MoS2Se2V (P-6m2, hexagonal), H_i×, 24-site supercell by LDA => electronic density of states near the Fermi level (within about 0.4 eV) 0.334 states/eV per atom, net μ_spin per cell 0.001 Bohr magnetons, max. atomic spin moment m_s 0.000 Bohr magnetons